Computed values

| crystal | symmetry | case | method | remark | calculated bandgap [eV] |
|---|---|---|---|---|---|
| C₂N₂S | Cmce | at the lattice parameters of C₂N₂Se | optB86b-vdW | - | 3.91 |
| As₄B₃Ga₃Sb₂ | P3m1 | - | DFT-HSE06 | - | 0.62 |
| HgIInTe | P3m1 | - | HSE06+D3 | - | 1.41 |
| BrPPbSr | R3m | at the lattice parameters of BaSrPBr | DFT-r2SCAN | - | 1.43 |
| CdTe₂Zn | Fdd2 | - | DFT-r2SCAN | - | 1.42 |
| SSe₃W₂ | C2/m | - | DFT (LDA) | - | 0.91 |
| Se₄V₅ | I4/m | under an applied pressure of 4 GPa | DFT-PBEsol | - | 0.00 |
| AlInTe₂ | R-3m | - | TASK | - | 0.00 |
| vanadium monosulfide (VS) | Fm-3m | - | DFT-PBEsol | not the ground state | 0.00 |
| Bi2RuScO6 | P4/mmm | on the lattice of Bi2RuFeO6 | LDA+SOC | - | 0.00 |
| InNTi₃ | Pm-3m | +2.4% (111) biaxial strain | SCAN | - | 0.00 |
| CuLa₂Ni | P2₁/m | - | LAK | - | 0.00 |